Relaxed structures from a DFT study of an O vacancy near the interface of Si2N2O on Si(001)

They can include metastable forms and reference structures, such as a clean host or a free molecule. Learned potentials proposed many of the starting structures, and made any amorphous part.

A periodic cell (H8N50O24Si161), relaxed in r2SCAN:
243
Lattice="11.5491 0 0 0 11.5491 0 -0.0578 0.2343 28.0609" pbc="T T T"
O 7.349 7.521 0.148
N 11.33 0.196 0.187
N 3.505 3.298 0.38
Si 9.491 3.876 0.743
Si 6.534 11.453 0.677
Si 1.383 0.298 0.915
Si 5.104 3.671 0.938
Si 5.884 7.629 0.91
Si 1.367 7.739 0.925
Si 9.698 0.066 0.996
Si 10.48 7.782 1.004
Si 2.082 3.985 1.167
Si 5.813 1.781 2.116
Si 9.619 5.845 2.089
Si 5.95 9.637 2.133
Si 1.894 9.778 2.061
Si 5.585 5.688 2.199
Si 9.524 2.03 2.267
Si 9.754 9.647 2.266
Si 1.67 2.052 2.433
Si 1.92 5.951 2.381
Si 3.888 9.741 3.404
Si 3.807 1.892 3.5
Si 7.643 5.793 3.458
Si 7.621 1.962 3.604
Si 11.468 5.752 3.609
Si 7.784 9.6 3.588
Si 0.086 9.724 3.633
Si 3.825 5.906 3.703
Si 11.355 2.016 3.759
Si 3.828 3.86 4.881
Si 7.666 3.915 4.905
Si 7.676 7.683 4.925
Si 11.526 7.742 4.93
Si 3.861 7.874 4.93
Si 3.821 11.576 4.906
Si 7.695 11.56 4.928
Si 11.505 0.052 5.029
Si 11.468 3.926 5.06
Si 1.917 0.055 6.312
Si 1.92 3.878 6.281
Si 5.738 3.919 6.259
Si 9.534 3.917 6.349
Si 9.597 7.73 6.31
Si 1.916 7.766 6.284
Si 5.763 7.783 6.311
Si 5.752 11.591 6.27
Si 9.572 11.578 6.352
Si 5.755 1.993 7.617
Si 1.929 5.81 7.623
Si 5.728 5.824 7.647
Si 1.912 1.983 7.663
Si 9.572 1.98 7.68
Si 9.577 5.822 7.702
Si 1.889 9.68 7.666
Si 5.755 9.705 7.675
Si 9.568 9.656 7.697
Si 3.84 2.011 8.998
Si 7.646 1.993 9.025
Si 11.521 1.989 9.009
Si 0.001 5.787 8.994
Si 3.815 5.804 9.022
Si 7.64 5.82 9.04
Si 3.821 9.699 9.027
Si 11.521 9.675 9.032
Si 7.649 9.704 9.066
Si -0.008 7.709 10.336
Si 3.816 7.741 10.34
Si 3.828 0.114 10.366
Si 7.649 0.104 10.415
Si -0.016 3.887 10.411
Si 3.81 3.892 10.422
Si 7.647 3.889 10.424
Si 7.632 7.751 10.372
Si 11.521 11.629 10.373
Si 1.908 0.155 11.724
Si 1.909 7.747 11.702
Si 5.707 7.715 11.721
Si 9.6 7.719 11.651
Si 9.602 11.645 11.734
Si 5.713 0.117 11.774
Si 1.89 3.888 11.819
Si 5.72 3.874 11.804
Si 9.597 3.882 11.771
Si 1.902 9.736 12.954
Si 5.684 9.671 12.994
Si 9.609 9.65 12.96
Si 5.733 5.809 13.131
Si 9.554 5.846 13.067
Si 1.917 5.859 13.121
Si 9.638 1.972 13.183
Si 1.885 1.986 13.262
Si 5.704 1.996 13.257
Si 7.649 9.543 14.221
Si 3.763 9.688 14.349
Si -0.003 9.825 14.274
Si 11.482 5.969 14.38
Si 7.71 1.929 14.53
Si 3.838 5.794 14.53
Si 7.66 5.776 14.487
Si 3.778 1.975 14.718
Si 11.51 2.04 14.68
Si 11.493 7.983 15.636
Si 7.64 11.369 15.61
Si 3.773 7.803 15.741
Si 7.585 7.755 15.749
Si -0.015 4.175 15.849
Si 7.79 3.873 15.903
Si 3.787 11.43 15.923
Si 11.41 11.504 15.928
Si 3.795 3.988 16.099
Si 9.554 8.25 16.894
Si 5.833 10.685 16.923
Si 1.805 7.812 17.039
Si 5.649 8.174 17.092
Si 5.88 3.661 17.249
Si 9.357 11.133 17.171
Si 1.791 11.153 17.248
Si 9.701 4.408 17.292
Si 1.788 4.63 17.323
O 9.277 1.02 18.012
N 1.697 6.294 18.025
N 1.824 9.432 17.972
N 9.152 9.61 18.058
N 6.067 2.188 18.291
H 10.042 3.364 18.283
Si 9.766 6.567 18.389
O 1.472 3.521 18.511
O 5.304 7.269 18.463
N 1.922 0.684 18.604
N 6.295 4.689 18.642
Si 6.137 0.49 18.755
N 8.275 7.171 19.055
Si 1.709 2.226 19.439
Si 8.841 1.467 19.499
Si 6.636 3.263 19.531
Si 5.504 5.976 19.451
Si 8.394 8.851 19.521
N 11.008 7.001 19.557
Si 1.986 9.339 19.621
N 4.824 11.184 19.646
Si 3.302 0.368 19.717
Si 1.074 6.543 19.668
N 7.486 0.487 19.888
H 7.928 6.662 19.865
O 6.866 9.395 19.941
N 3.36 2.063 19.976
N 8.235 3.02 19.996
N 4.104 5.142 20.032
O 10.126 1.162 20.445
N 2.149 7.874 20.369
N 2.408 10.633 20.587
Si 4.109 3.419 20.692
N 1.327 5.332 20.808
O 6.29 6.466 20.846
Si 5.566 9.985 20.774
O 5.698 3.118 20.867
N 0.797 2.49 20.954
N 9.32 8.728 20.951
Si 10.236 7.186 21.207
Si 2.985 5.47 21.27
N 4.752 8.573 21.462
Si 7.508 0.327 21.604
Si 10.836 2.054 21.609
Si 8.431 3.27 21.716
O 10.043 3.476 21.816
Si 1.313 3.91 21.809
N 3.033 3.874 21.894
Si 3.117 8.102 21.881
N 6.046 11.123 22.004
Si 5.963 7.434 22.138
H 7.677 4.425 22.181
O 11.496 7.947 22.168
Si 2.398 10.759 22.291
N 8.74 10.966 22.317
N 8.042 1.756 22.508
Si 8.757 9.279 22.454
N 3.064 6.56 22.563
O 3.614 11.725 22.61
N 7.21 8.478 22.759
O 1.067 11.407 22.863
N 2.604 9.257 23.008
Si 5.115 0.317 23.2
N 10.753 1.404 23.231
Si 9.141 0.688 23.417
N 5.147 2.024 23.386
H 6.031 2.514 23.431
N 0.792 4.256 23.463
N 5.405 6.367 23.493
H 6.827 8.837 23.635
Si 11.143 8.039 23.75
Si 0.805 1.073 23.913
N 9.803 9.136 23.898
N 2.191 2.111 23.978
Si 3.799 5.949 24.03
O 7.968 6.07 23.953
N 10.546 6.515 24.141
Si 3.862 2.588 24.325
N 3.492 4.294 24.469
Si 11.31 5.078 24.48
Si 1.879 3.671 24.705
Si 6.535 5.947 24.66
Si 2.218 9.352 24.679
N 5.348 11.334 24.797
Si 9.209 5.916 24.935
N 0.924 8.2 24.864
N 8.521 11.523 24.907
H 1.827 10.7 24.963
N 9.872 4.315 25.064
H 5.203 10.378 25.094
O 6.55 4.432 25.246
Si 9.23 9.993 25.272
N 3.241 6.762 25.446
O 0.565 0.675 25.468
O 6.408 7.074 25.842
O 3.48 9.279 25.763
N 0.731 5.476 25.902
Si 1.536 6.954 25.896
N 4.125 2.046 25.988
Si 5.407 0.934 26.071
N 6.858 1.909 26.144
O 8.103 9.124 26.08
N 9.791 1.691 26.34
O 10.412 10.453 26.304
Si 8.254 0.933 26.373
N 1.626 3.183 26.365
O 8.871 6.6 26.371
Si 9.762 3.382 26.479
Si 10.978 0.436 26.563
Si 6.875 3.576 26.613
Si 7.685 7.677 26.652
Si 3.565 7.928 26.682
Si 2.942 2.392 27.17
Si 0.804 4.371 27.293
N 8.365 3.819 27.395
N 1.999 7.653 27.413
O 5.452 11.603 27.452
O 5.783 4.194 27.593
N 10.788 3.945 27.725
H 10.027 8.173 27.653
O 2.42 0.969 27.817
O 4.709 8.027 27.78
N 8.137 0.247 28.015

A periodic cell (H8N50O24Si161), relaxed in r2SCAN:
243
Lattice="11.5491 0 0 0 11.5491 0 -0.0578 0.2343 28.0609" pbc="T T T"
O 7.378 7.494 0.106
N 11.324 0.234 0.171
N 3.502 3.34 0.358
Si 9.494 3.915 0.71
Si 6.538 11.483 0.668
Si 1.381 0.338 0.893
Si 5.103 3.702 0.919
Si 5.912 7.629 0.871
Si 1.372 7.769 0.906
Si 9.7 0.099 0.987
Si 10.483 7.812 0.991
Si 2.074 4.028 1.137
Si 1.899 9.811 2.037
Si 5.812 1.81 2.1
Si 9.625 5.872 2.075
Si 5.965 9.646 2.099
Si 9.524 2.067 2.246
Si 5.595 5.709 2.188
Si 9.758 9.675 2.253
Si 1.669 2.091 2.41
Si 1.923 5.983 2.366
Si 7.649 5.813 3.448
Si 3.898 9.759 3.376
Si 3.805 1.92 3.481
Si 7.622 1.99 3.586
Si 11.473 5.778 3.598
Si 7.787 9.619 3.571
Si 0.093 9.75 3.617
Si 11.356 2.046 3.74
Si 3.83 5.93 3.687
Si 3.825 0.048 4.882
Si 3.83 3.883 4.867
Si 7.669 3.936 4.896
Si 7.68 7.704 4.913
Si 11.53 7.767 4.917
Si 3.864 7.897 4.913
Si 7.696 11.584 4.909
Si 11.507 0.079 5.012
Si 11.471 3.95 5.049
Si 5.739 3.938 6.248
Si 1.922 0.074 6.294
Si 5.753 0.062 6.253
Si 1.924 3.897 6.269
Si 9.537 3.936 6.339
Si 9.599 7.75 6.299
Si 1.921 7.786 6.271
Si 5.764 7.804 6.298
Si 9.573 11.598 6.335
Si 5.754 2.01 7.607
Si 1.932 5.828 7.612
Si 5.727 5.843 7.636
Si 1.916 1.999 7.651
Si 9.573 1.997 7.67
Si 9.578 5.84 7.692
Si 1.892 9.7 7.655
Si 5.755 9.726 7.662
Si 9.569 9.677 7.685
Si 3.841 2.023 8.993
Si 7.646 2.007 9.016
Si 11.523 2.001 8.997
Si 0.002 5.801 8.984
Si 3.816 5.819 9.014
Si 7.638 5.834 9.03
Si 3.823 9.716 9.02
Si 11.522 9.691 9.02
Si 7.649 9.721 9.055
Si -0.007 7.723 10.324
Si 3.816 7.755 10.333
Si 3.829 0.127 10.367
Si 7.648 0.118 10.41
Si 11.523 0.093 10.364
Si -0.015 3.9 10.4
Si 3.809 3.905 10.416
Si 7.643 3.902 10.417
Si 7.631 7.765 10.361
Si 9.6 7.729 11.638
Si 9.603 0.105 11.727
Si 1.904 0.163 11.723
Si 5.708 7.726 11.715
Si 1.907 7.758 11.694
Si 5.717 0.127 11.778
Si 1.888 3.898 11.814
Si 5.716 3.883 11.804
Si 9.596 3.892 11.76
Si 1.896 9.741 12.954
Si 5.681 9.676 12.994
Si 9.609 9.656 12.951
Si 5.728 5.82 13.13
Si 1.913 5.87 13.115
Si 9.556 5.856 13.056
Si 9.64 1.981 13.175
Si 1.879 1.997 13.261
Si 5.701 2.007 13.265
Si 7.653 9.548 14.215
Si 3.758 9.694 14.347
Si -0.011 9.822 14.276
Si 11.478 5.979 14.376
Si 7.719 1.944 14.531
Si 3.83 5.81 14.529
Si 7.664 5.779 14.477
Si 3.768 1.97 14.723
Si 11.502 2.048 14.681
Si 11.512 7.98 15.646
Si 7.627 11.377 15.602
Si 3.748 7.816 15.749
Si 7.584 7.753 15.742
Si -0.014 4.189 15.85
Si 7.815 3.891 15.913
Si 3.756 11.419 15.937
Si 11.42 11.506 15.92
Si 3.793 3.993 16.087
Si 9.556 8.214 16.899
Si 5.82 10.691 16.914
Si 1.803 7.861 17.099
Si 5.638 8.177 17.074
Si 9.359 11.144 17.141
Si 5.883 3.662 17.223
Si 9.732 4.434 17.337
Si 1.791 4.63 17.321
Si 1.762 11.083 17.283
O 9.28 1.016 18.003
N 1.687 6.283 18.022
N 1.746 9.431 18.026
N 9.15 9.611 18.03
N 6.066 2.189 18.265
H 10.076 3.358 18.292
O 5.323 7.265 18.443
O 1.48 3.5 18.491
Si 9.789 6.606 18.488
N 1.883 0.653 18.608
N 6.305 4.689 18.616
Si 6.118 0.494 18.745
N 8.301 7.2 19.144
Si 1.711 2.198 19.417
Si 5.492 5.962 19.42
Si 8.835 1.464 19.485
Si 6.633 3.261 19.502
Si 8.368 8.902 19.475
N 11.071 7.096 19.621
N 4.818 11.184 19.631
Si 3.26 0.301 19.724
Si 1.14 6.536 19.68
Si 1.48 9.393 19.753
N 7.477 0.492 19.882
N 3.354 2.022 19.958
N 8.235 3.024 19.966
N 4.097 5.117 19.987
H 7.919 6.725 19.956
O 6.871 9.403 19.955
N 2.155 7.872 20.335
O 10.112 1.167 20.446
N 2.388 10.614 20.605
Si 4.104 3.386 20.653
Si 11.03 8.526 20.654
O 5.699 3.106 20.839
N 1.332 5.299 20.79
O 6.272 6.442 20.823
Si 5.54 10.002 20.757
N 0.799 2.479 20.94
N 9.396 8.963 20.868
Si 2.999 5.461 21.244
N 4.766 8.58 21.432
Si 7.487 0.353 21.602
Si 10.836 2.072 21.593
Si 8.425 3.282 21.681
O 10.039 3.503 21.782
Si 1.339 3.889 21.786
Si 3.111 8.118 21.802
N 3.054 3.861 21.872
N 6.035 11.128 21.998
H 7.687 4.459 22.116
Si 5.953 7.442 22.092
O 0.029 8.262 22.185
Si 2.399 10.763 22.283
N 8.715 11.009 22.344
Si 8.767 9.326 22.429
N 8.028 1.793 22.497
N 3.076 6.569 22.518
O 3.603 0.189 22.639
N 7.272 8.436 22.672
O 1.059 11.392 22.885
N 2.64 9.253 22.993
Si 5.109 0.319 23.201
N 10.752 1.432 23.218
Si 9.131 0.739 23.417
N 5.16 2.028 23.375
H 6.048 2.511 23.416
N 0.81 4.257 23.435
N 5.408 6.402 23.47
H 6.994 8.656 23.631
Si 11.133 8.102 23.737
Si 0.809 1.083 23.901
O 7.961 6.067 23.876
N 10.556 6.522 23.924
N 9.766 9.155 23.897
N 2.202 2.117 23.961
Si 3.796 5.975 23.991
Si 3.878 2.606 24.301
N 3.503 4.314 24.435
Si 11.332 5.118 24.415
Si 6.541 5.959 24.619
Si 1.895 3.676 24.665
Si 2.24 9.366 24.65
Si 9.234 5.966 24.82
N 5.363 11.355 24.802
N 0.906 8.239 24.85
N 8.513 11.577 24.906
N 9.887 4.372 25.009
H 1.857 10.715 24.951
H 5.243 10.396 25.101
O 6.548 4.453 25.214
Si 9.208 10.046 25.266
N 3.225 6.784 25.411
O 0.567 0.713 25.463
O 6.452 7.091 25.795
O 3.489 9.291 25.754
N 0.677 5.549 25.87
Si 1.527 6.994 25.873
N 4.127 2.079 25.972
Si 5.407 0.964 26.065
N 6.854 1.948 26.146
O 8.076 9.188 26.077
O 8.946 6.702 26.242
N 9.79 1.748 26.32
N 1.633 3.249 26.333
O 10.403 10.498 26.285
Si 8.254 0.985 26.372
Si 9.763 3.446 26.434
Si 10.972 0.483 26.547
Si 6.871 3.617 26.594
Si 7.717 7.708 26.607
Si 3.571 7.935 26.659
Si 2.941 2.44 27.144
Si 0.797 4.432 27.252
N 8.368 3.89 27.352
N 2.005 7.67 27.396
O 5.449 11.639 27.45
O 5.781 4.238 27.574
H 10.024 8.201 27.641
N 10.787 3.994 27.688
O 4.733 8.008 27.741
O 2.405 1.02 27.789
N 8.141 0.288 28.005

A periodic cell (H8N50O24Si161, charge +2), relaxed in r2SCAN:
243
Lattice="11.5491 0 0 0 11.5491 0 -0.0578 0.2343 28.0609" pbc="T T T"
O 7.311 7.575 0.125
N 11.341 0.176 0.204
N 3.509 3.284 0.4
Si 6.524 11.452 0.709
Si 9.488 3.888 0.77
Si 1.397 0.274 0.935
Si 1.329 7.723 0.904
Si 5.837 7.665 0.885
Si 9.706 0.059 1.022
Si 5.103 3.679 0.958
Si 10.449 7.784 1.008
Si 2.088 3.973 1.19
Si 5.815 1.788 2.131
Si 9.599 5.854 2.105
Si 5.931 9.64 2.149
Si 1.888 9.751 2.06
Si 5.564 5.713 2.184
Si 9.529 2.03 2.278
Si 9.744 9.642 2.285
Si 1.67 2.036 2.445
Si 1.906 5.952 2.374
Si 3.873 9.733 3.413
Si 3.807 1.89 3.508
Si 7.617 5.802 3.457
Si 7.623 1.962 3.612
Si 11.459 5.752 3.611
Si 7.771 9.595 3.597
Si 0.084 9.711 3.639
Si 3.811 5.914 3.699
Si 11.356 2.011 3.769
Si 3.821 3.864 4.877
Si 7.653 3.92 4.904
Si 7.666 7.681 4.933
Si 11.52 7.735 4.938
Si 3.851 7.872 4.937
Si 3.811 11.573 4.91
Si 7.687 11.558 4.933
Si 11.501 0.043 5.031
Si 11.463 3.925 5.061
Si 1.916 3.877 6.279
Si 5.727 3.917 6.26
Si 9.525 3.918 6.343
Si 9.589 7.725 6.311
Si 1.91 7.761 6.289
Si 5.753 7.779 6.317
Si 1.91 11.6 6.315
Si 5.742 11.586 6.271
Si 9.566 11.571 6.351
Si 5.741 1.988 7.617
Si 1.924 5.805 7.624
Si 5.72 5.819 7.648
Si 1.904 1.98 7.66
Si 9.565 1.977 7.671
Si 9.571 5.818 7.701
Si 1.883 9.676 7.668
Si 5.747 9.702 7.676
Si 9.562 9.652 7.696
Si 3.827 2.001 9.001
Si 7.639 1.987 9.015
Si 11.512 1.985 9.002
Si -0.005 5.782 8.991
Si 3.807 5.798 9.022
Si 7.634 5.814 9.035
Si 3.814 9.693 9.028
Si 11.514 9.67 9.029
Si 7.643 9.7 9.061
Si -0.011 7.703 10.33
Si 3.809 7.735 10.339
Si 3.814 0.103 10.372
Si 7.645 0.1 10.407
Si -0.022 3.882 10.403
Si 3.799 3.885 10.419
Si 7.642 3.881 10.413
Si 7.628 7.746 10.363
Si 11.514 11.624 10.365
Si 9.595 7.712 11.64
Si 1.889 0.14 11.731
Si 1.902 7.741 11.699
Si 5.705 7.709 11.712
Si 9.598 11.639 11.727
Si 5.711 0.113 11.765
Si 1.878 3.881 11.816
Si 5.715 3.864 11.789
Si 9.591 3.874 11.759
Si 9.604 9.641 12.95
Si 1.878 9.718 12.968
Si 5.677 9.667 12.979
Si 5.728 5.798 13.112
Si 9.55 5.839 13.052
Si 1.909 5.855 13.116
Si 5.704 1.993 13.245
Si 9.642 1.966 13.172
Si 1.881 1.979 13.257
Si 7.645 9.547 14.202
Si 3.759 9.697 14.333
Si -0.031 9.793 14.299
Si 11.469 5.958 14.374
Si 7.716 1.926 14.512
Si 3.838 5.786 14.51
Si 7.657 5.754 14.465
Si 3.781 1.974 14.701
Si 11.507 2.029 14.675
Si 7.63 11.371 15.595
Si 7.52 7.737 15.707
Si 3.754 7.804 15.704
Si 11.439 7.945 15.675
Si 0.015 4.169 15.842
Si 7.802 3.863 15.892
Si 3.787 11.439 15.91
Si 11.415 11.494 15.927
Si 3.819 3.981 16.078
Si 9.445 8.181 16.919
Si 5.83 10.706 16.919
Si 1.809 7.811 17.015
Si 5.611 8.199 17.063
Si 9.352 11.151 17.142
Si 5.897 3.669 17.231
Si 1.801 11.167 17.238
Si 9.733 4.343 17.297
Si 1.834 4.614 17.302
O 9.282 1.001 18.033
N 1.78 6.284 18.006
N 1.84 9.431 17.962
N 9.103 9.592 18.039
N 6.079 2.206 18.291
H 10.086 3.33 18.312
Si 9.81 6.499 18.404
O 1.496 3.532 18.508
O 5.389 7.297 18.466
N 1.946 0.699 18.597
N 6.333 4.716 18.625
Si 6.154 0.511 18.752
Si 1.723 2.238 19.438
Si 5.505 5.977 19.432
Si 8.855 1.473 19.515
Si 6.654 3.283 19.517
N 11.154 7.041 19.46
Si 1.22 6.528 19.645
Si 8.431 9.054 19.556
Si 2.074 9.364 19.597
N 4.846 11.197 19.647
Si 3.322 0.39 19.708
N 8.743 7.193 19.705
N 7.496 0.495 19.914
N 3.376 2.075 19.984
N 8.25 3.035 19.984
N 4.123 5.153 20.029
O 6.894 9.381 20.007
H 7.931 6.718 20.116
N 2.188 7.901 20.367
O 10.13 1.192 20.475
N 2.439 10.655 20.582
Si 4.135 3.42 20.701
N 1.368 5.337 20.803
O 6.321 6.49 20.804
Si 10.303 7.718 20.754
Si 5.565 10.04 20.807
N 0.81 2.512 20.949
O 5.728 3.139 20.861
N 9.528 9.217 20.881
Si 3.024 5.475 21.288
N 4.794 8.609 21.498
Si 7.481 0.425 21.646
Si 10.845 2.105 21.622
Si 8.434 3.324 21.701
O 10.05 3.545 21.788
Si 1.355 3.906 21.82
N 3.073 3.886 21.909
Si 3.149 8.13 21.891
N 6.044 11.164 22.026
H 7.715 4.529 22.094
Si 6.007 7.449 22.125
O 11.236 7.696 22.082
Si 2.373 10.798 22.288
Si 8.823 9.434 22.45
N 8.7 11.091 22.391
N 8.02 1.859 22.544
N 3.089 6.586 22.556
N 7.401 8.38 22.658
O 3.61 11.711 22.657
O 1.058 11.498 22.83
N 2.512 9.268 22.965
Si 5.106 0.336 23.242
N 10.744 1.486 23.254
N 5.119 2.046 23.394
N 0.797 4.27 23.433
Si 9.128 0.797 23.48
H 6.009 2.519 23.498
N 5.433 6.39 23.474
Si 11.051 7.947 23.728
H 7.386 8.264 23.671
Si 0.806 1.137 23.929
N 9.847 9.179 23.852
N 2.177 2.176 23.993
Si 3.817 5.977 24.029
O 7.947 6.03 23.97
N 10.459 6.442 24.115
Si 3.84 2.614 24.352
Si 11.27 5.023 24.444
N 3.498 4.334 24.489
Si 2.098 9.32 24.64
Si 6.511 5.923 24.68
Si 1.867 3.756 24.77
N 0.883 8.072 24.752
N 5.378 11.346 24.819
H 1.518 10.592 24.921
N 8.536 11.55 24.94
Si 9.167 5.838 24.98
N 9.855 4.257 25.073
H 5.383 10.371 25.08
O 6.53 4.415 25.262
Si 9.261 10.021 25.267
N 3.248 6.804 25.422
O 0.566 0.707 25.472
O 3.344 9.331 25.733
N 0.79 5.375 25.815
Si 1.54 6.897 25.848
O 6.409 7.079 25.828
N 4.126 2.046 25.999
O 8.149 9.08 26.005
Si 5.409 0.936 26.102
N 6.862 1.907 26.174
O 10.453 10.444 26.288
Si 8.254 0.932 26.429
N 9.798 1.678 26.384
N 1.638 3.154 26.401
O 8.848 6.556 26.396
Si 9.759 3.361 26.518
Si 10.999 0.435 26.585
Si 6.868 3.569 26.646
Si 7.685 7.673 26.651
Si 3.503 7.988 26.663
Si 2.952 2.369 27.201
Si 0.812 4.341 27.317
N 8.362 3.816 27.415
N 1.934 7.637 27.364
O 5.452 11.599 27.473
O 5.777 4.208 27.607
N 10.782 3.976 27.732
O 4.663 8.099 27.744
H 9.983 8.18 27.659
O 2.437 0.939 27.836
N 8.135 11.778 28.044

A periodic cell (H8N50O24Si161, charge +2), relaxed in HSE06:
243
Lattice="11.5491 0 0 0 11.5491 0 -0.0578 0.2343 28.0609" pbc="T T T"
O 7.354 7.472 0.116
N 11.324 0.218 0.184
N 3.5 3.309 0.384
Si 9.496 3.888 0.75
Si 6.54 11.472 0.695
Si 1.379 0.31 0.917
Si 5.895 7.618 0.894
Si 1.355 7.744 0.947
Si 9.7 0.081 1.003
Si 5.099 3.675 0.954
Si 10.471 7.785 1.03
Si 2.078 3.995 1.172
Si 5.814 1.789 2.134
Si 9.618 5.846 2.109
Si 5.962 9.633 2.121
Si 1.889 9.787 2.065
Si 5.583 5.691 2.208
Si 9.524 2.039 2.273
Si 9.753 9.659 2.275
Si 1.669 2.059 2.436
Si 1.916 5.956 2.392
Si 3.893 9.74 3.395
Si 3.805 1.895 3.504
Si 7.638 5.793 3.469
Si 7.623 1.971 3.614
Si 11.467 5.752 3.621
Si 7.783 9.601 3.591
Si 0.087 9.729 3.639
Si 3.824 5.91 3.711
Si 11.355 2.022 3.764
Si 3.829 3.86 4.882
Si 7.666 3.919 4.916
Si 7.676 7.684 4.929
Si 11.525 7.744 4.933
Si 3.859 7.881 4.93
Si 3.822 11.574 4.902
Si 7.694 11.562 4.929
Si 11.506 0.056 5.032
Si 11.47 3.926 5.07
Si 1.92 0.053 6.311
Si 1.924 3.875 6.284
Si 5.736 3.918 6.263
Si 9.596 7.729 6.312
Si 1.917 7.766 6.284
Si 5.761 7.784 6.312
Si 5.75 11.591 6.269
Si 9.534 3.917 6.354
Si 9.572 11.576 6.351
Si 5.752 1.99 7.619
Si 1.931 5.808 7.622
Si 5.726 5.823 7.647
Si 1.915 1.978 7.664
Si 9.572 1.976 7.679
Si 9.577 5.822 7.704
Si 1.89 9.679 7.666
Si 5.754 9.705 7.673
Si 9.567 9.655 7.696
Si 3.841 2.005 9.003
Si 7.646 1.987 9.022
Si 11.521 1.982 9.005
Si 0.002 5.781 8.991
Si 3.814 5.799 9.023
Si 7.638 5.815 9.038
Si 3.82 9.696 9.026
Si 11.52 9.671 9.028
Si 7.648 9.702 9.062
Si -0.007 7.703 10.328
Si 3.816 7.737 10.336
Si 3.829 0.106 10.368
Si 7.647 0.099 10.412
Si -0.016 3.88 10.405
Si 3.809 3.887 10.423
Si 7.648 3.882 10.418
Si 7.631 7.747 10.366
Si 11.521 11.623 10.367
Si 9.601 7.711 11.64
Si 1.904 0.146 11.72
Si 1.907 7.739 11.695
Si 5.708 7.709 11.714
Si 9.601 11.636 11.727
Si 5.716 0.108 11.776
Si 1.884 3.879 11.816
Si 5.724 3.863 11.799
Si 9.597 3.872 11.764
Si 9.61 9.639 12.949
Si 1.9 9.725 12.949
Si 5.685 9.659 12.994
Si 5.737 5.801 13.118
Si 9.553 5.839 13.055
Si 1.913 5.853 13.113
Si 9.638 1.96 13.177
Si 1.88 1.975 13.257
Si 5.707 1.987 13.256
Si 7.656 9.529 14.212
Si 3.76 9.68 14.342
Si -0.007 9.819 14.267
Si 11.475 5.961 14.373
Si 7.716 1.914 14.528
Si 3.84 5.777 14.508
Si 7.663 5.763 14.475
Si 3.775 1.964 14.705
Si 11.504 2.02 14.676
Si 11.496 7.978 15.631
Si 7.635 11.347 15.609
Si 7.585 7.739 15.741
Si 3.778 7.782 15.716
Si -0.016 4.162 15.835
Si 7.78 3.864 15.894
Si 3.786 11.422 15.913
Si 11.41 11.482 15.933
Si 3.799 3.977 16.079
Si 9.553 8.232 16.904
Si 5.825 10.671 16.918
Si 1.819 7.8 17.015
Si 5.641 8.159 17.076
Si 5.874 3.648 17.241
Si 1.803 11.148 17.245
Si 9.351 11.122 17.171
Si 9.705 4.367 17.285
Si 1.788 4.595 17.3
O 9.282 0.998 18.02
N 1.677 6.276 18.018
N 1.848 9.41 17.968
N 9.147 9.586 18.092
N 6.064 2.176 18.288
H 10.036 3.362 18.313
Si 9.721 6.531 18.38
O 1.477 3.503 18.504
O 5.316 7.26 18.462
N 1.935 0.663 18.619
N 6.287 4.675 18.641
Si 6.141 0.48 18.746
N 8.291 7.146 19.126
Si 1.715 2.214 19.437
Si 5.493 5.961 19.442
Si 8.838 1.452 19.498
Si 6.63 3.247 19.521
Si 8.32 8.842 19.472
N 11.032 6.967 19.628
Si 2.11 9.333 19.593
Si 3.314 0.369 19.721
Si 1.158 6.486 19.66
N 4.833 11.179 19.65
N 7.486 0.468 19.891
H 7.872 6.648 19.903
N 3.362 2.057 19.981
N 8.232 3.005 19.981
N 4.101 5.134 20.038
O 6.859 9.378 19.985
O 10.12 1.16 20.45
N 2.13 7.87 20.374
N 2.45 10.611 20.597
Si 4.12 3.408 20.69
N 1.34 5.313 20.828
O 6.278 6.465 20.841
Si 5.547 10.005 20.798
N 0.8 2.483 20.949
O 5.705 3.111 20.863
Si 10.626 7.86 20.956
N 9.263 8.754 20.985
Si 3.003 5.451 21.295
N 4.739 8.578 21.466
Si 7.505 0.333 21.607
Si 10.834 2.062 21.601
Si 8.424 3.249 21.697
O 10.035 3.49 21.787
Si 1.342 3.871 21.828
N 3.054 3.858 21.903
Si 3.115 8.101 21.901
N 6.051 11.122 22.024
H 7.684 4.421 22.142
Si 5.927 7.419 22.138
O 0.005 8.088 22.215
Si 2.407 10.755 22.306
N 8.741 10.97 22.328
N 8.047 1.753 22.502
Si 8.688 9.306 22.537
N 3.061 6.558 22.566
O 3.629 11.697 22.642
N 7.192 8.449 22.77
O 1.073 11.423 22.841
N 2.571 9.243 23.018
Si 5.124 0.315 23.236
N 10.754 1.413 23.216
Si 9.147 0.707 23.428
N 5.147 2.023 23.393
H 6.032 2.505 23.47
N 0.8 4.243 23.457
N 5.389 6.37 23.49
H 6.85 8.705 23.696
Si 11.102 8.049 23.837
Si 0.808 1.083 23.907
O 7.949 6.03 23.882
N 9.764 9.128 23.929
N 2.194 2.116 23.969
Si 3.788 5.95 24.046
N 10.521 6.479 23.959
Si 3.866 2.587 24.338
N 3.489 4.298 24.465
Si 11.316 5.078 24.456
Si 6.535 5.947 24.645
Si 1.883 3.668 24.709
Si 2.19 9.348 24.696
N 5.363 11.345 24.827
Si 9.199 5.907 24.858
N 0.888 8.194 24.886
N 8.521 11.552 24.909
N 9.876 4.334 25.04
H 1.761 10.69 24.952
H 5.206 10.396 25.135
O 6.55 4.455 25.261
Si 9.213 10.034 25.311
N 3.219 6.783 25.438
O 0.555 0.689 25.454
O 6.447 7.109 25.781
O 3.443 9.288 25.773
N 0.695 5.496 25.881
Si 1.53 6.95 25.918
N 4.119 2.058 25.992
Si 5.41 0.957 26.095
N 6.857 1.933 26.147
O 8.09 9.164 26.099
N 9.791 1.72 26.321
O 8.914 6.665 26.26
O 10.42 10.48 26.296
Si 8.253 0.967 26.392
N 1.628 3.211 26.36
Si 9.758 3.411 26.474
Si 10.978 0.47 26.567
Si 6.874 3.595 26.631
Si 7.704 7.691 26.63
Si 3.548 7.937 26.696
Si 2.937 2.41 27.182
Si 0.798 4.387 27.291
N 8.37 3.855 27.387
N 1.989 7.648 27.423
O 5.455 11.636 27.472
O 5.78 4.196 27.608
N 10.783 3.967 27.713
H 10.014 8.157 27.676
O 2.4 0.989 27.808
O 4.724 8.013 27.752
N 8.142 0.274 28.015
